DFT results

| compound | symmetry | system | method | result |
|---|---|---|---|---|
| K₄TeSe | P4/mmm, No. 123 | in the Rb₄TeSe lattice | HISS+SOC | calculated Eg^dir 2.617 eV |
| InGa₃P₄ | P3m1, No. 156 | -2.4% isotropic strain within the (101̄0) plane | r2SCAN0 | calculated Eg^dir 2.325 eV; energy relative to the unstrained structure 15.15 meV/atom; average in-plane stress (tensile positive) -4.867 GPa |
| GaAl₂B₂Sb₅ | Imm2, No. 44 | - | SCAN | calculated Eg^dir 0.200 eV |
| TeO3 | R-3c | +3% uniaxial strain along [0001] | M06-SX | calculated Eg^dir 3.154 eV |